DFT results

N + Fe system (two neutral atoms in free space), lowest-energy state found, with respect to the isolated atoms by scalar-relativistic Hartree-Fock (remark: not checked against measurements) -> V(r = 0.4 Å) 750.2 eV, V(r = 0.45 Å) 542.0 eV, V(r = 0.5 Å) 391.0 eV, V(r = 0.6 Å) 201.1 eV, V(r = 0.7 Å) 106.7 eV, V(r = 0.8 Å) 59.56 eV
Si + Nb system (two neutral atoms in free space), lowest-energy state found, with respect to the isolated atoms by scalar-relativistic MP2 (remark: not checked against measurements) -> V(r = 0.25 Å) 6475.9 eV, V(r = 0.3 Å) 4223.1 eV, V(r = 0.35 Å) 2913.9 eV, V(r = 0.4 Å) 2100.8 eV, V(r = 0.45 Å) 1534.7 eV, V(r = 0.5 Å) 1118.2 eV
H + He system (two neutral atoms in free space), lowest-energy state found, with respect to the isolated atoms by scalar-relativistic ωB97M-V (remark: not checked against measurements) -> V(r = 0.4 Å) 14.42 eV, V(r = 0.45 Å) 11.25 eV, V(r = 0.5 Å) 9.027 eV, V(r = 0.6 Å) 6.203 eV, V(r = 0.7 Å) 4.522 eV, V(r = 0.8 Å) 3.396 eV
Ba + Tl system (two neutral atoms in free space), lowest-energy state found, with respect to the isolated atoms by scalar-relativistic CCSD(T) (remark: not checked against measurements) -> V(r = 0.45 Å) 6632.7 eV, V(r = 0.5 Å) 4825.5 eV, V(r = 0.6 Å) 2692.4 eV, V(r = 0.7 Å) 1568.4 eV, V(r = 0.8 Å) 962.0 eV, V(r = 0.9 Å) 605.0 eV
Zn + Re system (two neutral atoms in free space), lowest-energy state found, with respect to the isolated atoms by scalar-relativistic LDA (remark: not checked against measurements) -> V(r = 0.8 Å) 437.8 eV, V(r = 0.9 Å) 261.2 eV
Na + Pb system (two neutral atoms in free space), lowest-energy state found, with respect to the isolated atoms by scalar-relativistic PBE0 (remark: not checked against measurements) -> V(r = 0.6 Å) 769.0 eV, V(r = 0.7 Å) 458.4 eV, V(r = 0.8 Å) 288.0 eV
an isolated pair of neutral Fe and Au atoms, lowest electronic state found, relative to the separate atoms by scalar-relativistic LDA (remark: not checked against measurements) -> V(r = 0.8 Å) 424.8 eV, V(r = 0.9 Å) 252.1 eV, V(r = 1 Å) 153.6 eV, V(r = 1.1 Å) 95.41 eV, V(r = 1.2 Å) 59.88 eV, V(r = 1.3 Å) 37.18 eV
Na + Sb system (two neutral atoms in free space), lowest-energy state found, with respect to the isolated atoms by scalar-relativistic LDA (remark: not checked against measurements) -> V(r = 1.1 Å) 60.74 eV, V(r = 1.2 Å) 39.56 eV, V(r = 1.3 Å) 26.40 eV, V(r = 1.4 Å) 18.03 eV, V(r = 1.5 Å) 12.54 eV, V(r = 1.6 Å) 8.854 eV
Rh + Pt system (two neutral atoms in free space), lowest-energy state found, with respect to the isolated atoms by scalar-relativistic r²SCAN (remark: not checked against measurements) -> V(r = 0.4 Å) 7894.1 eV, V(r = 0.45 Å) 5474.7 eV, V(r = 0.5 Å) 3894.6 eV, V(r = 0.6 Å) 2124.4 eV, V(r = 0.7 Å) 1220.2 eV, V(r = 0.8 Å) 709.7 eV
an isolated pair of neutral Cr and Pd atoms, lowest electronic state found, relative to the separate atoms by scalar-relativistic ωB97M-V (remark: not checked against measurements) -> V(r = 0.25 Å) 11226.0 eV, V(r = 0.3 Å) 7267.5 eV, V(r = 0.35 Å) 4878.0 eV, V(r = 0.4 Å) 3403.7 eV, V(r = 0.45 Å) 2441.5 eV, V(r = 0.5 Å) 1798.7 eV
Na + Nb system (two neutral atoms in free space), lowest-energy state found, with respect to the isolated atoms by scalar-relativistic PBE0 (remark: not checked against measurements) -> V(r = 1.8 Å) 3.882 eV, V(r = 2 Å) 1.972 eV, V(r = 2.2 Å) 0.699 eV, V(r = 2.4 Å) -0.046 eV, V(r = 2.6 Å) -0.453 eV
Tc + Bi system (two neutral atoms in free space), lowest-energy state found, with respect to the isolated atoms by scalar-relativistic r²SCAN (remark: not checked against measurements) -> V(r = 0.4 Å) 8058.5 eV, V(r = 0.45 Å) 5634.8 eV, V(r = 0.5 Å) 4057.4 eV, V(r = 0.6 Å) 2259.9 eV, V(r = 0.7 Å) 1314.3 eV, V(r = 0.8 Å) 780.6 eV
Ru + Pt system (two neutral atoms in free space), lowest-energy state found, with respect to the isolated atoms by scalar-relativistic CCSD(T) (remark: not checked against measurements; lacks spin-orbit coupling, which matters here) -> V(r = 1.1 Å) 152.1 eV, V(r = 1.2 Å) 92.83 eV, V(r = 1.3 Å) 56.63 eV, V(r = 1.4 Å) 34.03 eV, V(r = 1.5 Å) 20.04 eV, V(r = 1.6 Å) 11.14 eV
an isolated pair of neutral Na and Cu atoms, lowest electronic state found, relative to the separate atoms by scalar-relativistic LDA (remark: not checked against measurements) -> V(r = 1 Å) 47.30 eV, V(r = 1.1 Å) 28.34 eV, V(r = 1.2 Å) 17.09 eV, V(r = 1.3 Å) 10.32 eV, V(r = 1.4 Å) 6.121 eV, V(r = 1.5 Å) 3.431 eV
Al + Ge system (two neutral atoms in free space), lowest-energy state found, with respect to the isolated atoms by scalar-relativistic ωB97M-V (remark: not checked against measurements) -> V(r = 0.5 Å) 828.9 eV, V(r = 0.6 Å) 485.8 eV, V(r = 0.7 Å) 281.9 eV, V(r = 0.8 Å) 166.4 eV, V(r = 0.9 Å) 102.5 eV, V(r = 1 Å) 66.04 eV
an isolated pair of neutral P and Ca atoms, lowest electronic state found, relative to the separate atoms by scalar-relativistic r²SCAN (remark: not checked against measurements) -> V(r = 0.15 Å) 10544.1 eV, V(r = 0.2 Å) 6046.7 eV, V(r = 0.25 Å) 3832.4 eV, V(r = 0.3 Å) 2642.4 eV, V(r = 0.35 Å) 1843.2 eV, V(r = 0.4 Å) 1301.1 eV
an isolated pair of neutral Mg and Mo atoms, lowest electronic state found, relative to the separate atoms by scalar-relativistic ωB97M-V (remark: not checked against measurements) -> V(r = 1.8 Å) 5.189 eV, V(r = 2 Å) 2.758 eV, V(r = 2.2 Å) 1.153 eV, V(r = 2.4 Å) 0.313 eV, V(r = 2.6 Å) -0.088 eV, V(r = 2.8 Å) -0.247 eV
an isolated pair of neutral Cr and Xe atoms, lowest electronic state found, relative to the separate atoms by scalar-relativistic PBE0 (remark: not checked against measurements) -> V(r = 0.3 Å) 8151.2 eV, V(r = 0.35 Å) 5515.5 eV, V(r = 0.4 Å) 3885.2 eV, V(r = 0.45 Å) 2812.1 eV, V(r = 0.5 Å) 2042.6 eV, V(r = 0.6 Å) 1108.5 eV
K + Xe system (two neutral atoms in free space), lowest-energy state found, with respect to the isolated atoms by scalar-relativistic ωB97M-V (remark: not checked against measurements) -> V(r = 0.25 Å) 10514.5 eV, V(r = 0.3 Å) 6870.8 eV, V(r = 0.35 Å) 4638.5 eV, V(r = 0.4 Å) 3265.6 eV, V(r = 0.45 Å) 2384.2 eV, V(r = 0.5 Å) 1791.8 eV
an isolated pair of neutral Co and Ag atoms, lowest electronic state found, relative to the separate atoms by scalar-relativistic r²SCAN (remark: not checked against measurements) -> V(r = 0.3 Å) 8082.3 eV, V(r = 0.35 Å) 5431.9 eV, V(r = 0.4 Å) 3773.8 eV, V(r = 0.45 Å) 2710.6 eV, V(r = 0.5 Å) 1989.0 eV, V(r = 0.6 Å) 1045.8 eV
Ca + Mo system (two neutral atoms in free space), lowest-energy state found, with respect to the isolated atoms by scalar-relativistic Hartree-Fock (remark: not checked against measurements) -> V(r = 0.6 Å) 864.0 eV, V(r = 0.7 Å) 525.3 eV, V(r = 0.8 Å) 319.9 eV, V(r = 0.9 Å) 197.5 eV, V(r = 1 Å) 128.1 eV, V(r = 1.1 Å) 85.27 eV
an isolated pair of neutral In atoms, lowest electronic state found, relative to the separate atoms by scalar-relativistic Hartree-Fock (remark: not checked against measurements) -> V(r = 1.4 Å) 51.20 eV, V(r = 1.5 Å) 33.83 eV, V(r = 1.6 Å) 22.57 eV, V(r = 1.8 Å) 10.18 eV, V(r = 2 Å) 4.474 eV, V(r = 2.2 Å) 1.772 eV
an isolated pair of neutral Mo and Tc atoms, lowest electronic state found, relative to the separate atoms by scalar-relativistic MP2 (remark: not checked against measurements; far from CCSD(T), as second order isn't enough) -> V(r = 1.4 Å) 13.23 eV, V(r = 1.5 Å) 2.487 eV, V(r = 2 Å) -7.232 eV
H + Pb system (two neutral atoms in free space), lowest-energy state found, with respect to the isolated atoms by scalar-relativistic CCSD(T) (remark: not checked against measurements) -> V(r = 0.3 Å) 557.2 eV, V(r = 0.35 Å) 386.8 eV, V(r = 0.4 Å) 275.2 eV
S + Tl system (two neutral atoms in free space), lowest-energy state found, with respect to the isolated atoms by scalar-relativistic LDA (remark: not checked against measurements; lacks spin-orbit coupling, which matters here) -> V(r = 1 Å) 143.8 eV, V(r = 1.1 Å) 91.72 eV, V(r = 1.2 Å) 58.97 eV, V(r = 1.3 Å) 37.61 eV, V(r = 1.4 Å) 23.33 eV, V(r = 1.5 Å) 13.70 eV
B + N system (two neutral atoms in free space), lowest-energy state found, with respect to the isolated atoms by scalar-relativistic PBE0 (remark: not checked against measurements) -> V(r = 0.6 Å) 66.15 eV, V(r = 0.7 Å) 35.14 eV, V(r = 0.8 Å) 16.43 eV, V(r = 0.9 Å) 5.705 eV, V(r = 1 Å) -0.174 eV, V(r = 1.1 Å) -3.054 eV
He + Ca system (two neutral atoms in free space), lowest-energy state found, with respect to the isolated atoms by scalar-relativistic CCSD(T) (remark: not checked against measurements) -> V(r = 3.25 Å) 0.102 eV, V(r = 3.5 Å) 0.062 eV, V(r = 3.75 Å) 0.037 eV
Ga + I system (two neutral atoms in free space), lowest-energy state found, with respect to the isolated atoms by scalar-relativistic LDA (remark: not checked against measurements) -> V(r = 0.7 Å) 778.4 eV, V(r = 0.8 Å) 472.0 eV, V(r = 0.9 Å) 286.7 eV, V(r = 1 Å) 176.9 eV, V(r = 1.1 Å) 111.9 eV, V(r = 1.2 Å) 72.13 eV
Cu + Sb system (two neutral atoms in free space), lowest-energy state found, with respect to the isolated atoms by scalar-relativistic MP2 (remark: not checked against measurements) -> V(r = 2.2 Å) -1.632 eV
Cu + Ge system (two neutral atoms in free space), lowest-energy state found, with respect to the isolated atoms by scalar-relativistic r²SCAN (remark: not checked against measurements) -> V(r = 0.6 Å) 804.5 eV, V(r = 0.7 Å) 465.6 eV, V(r = 0.8 Å) 276.9 eV, V(r = 0.9 Å) 165.5 eV, V(r = 1 Å) 96.73 eV, V(r = 1.1 Å) 57.38 eV
an isolated pair of neutral Na and Hg atoms, lowest electronic state found, relative to the separate atoms by scalar-relativistic ωB97M-V (remark: not checked against measurements) -> V(r = 0.6 Å) 744.6 eV, V(r = 0.7 Å) 440.3 eV, V(r = 0.8 Å) 273.1 eV, V(r = 0.9 Å) 175.4 eV, V(r = 1 Å) 114.8 eV, V(r = 1.1 Å) 75.84 eV
an isolated pair of neutral H and Cu atoms, lowest electronic state found, relative to the separate atoms by scalar-relativistic CCSD(T) (remark: not checked against measurements) -> V(r = 0.25 Å) 398.0 eV, V(r = 0.3 Å) 254.7 eV, V(r = 0.35 Å) 168.1 eV, V(r = 0.4 Å) 114.2 eV, V(r = 0.45 Å) 79.57 eV, V(r = 0.5 Å) 56.63 eV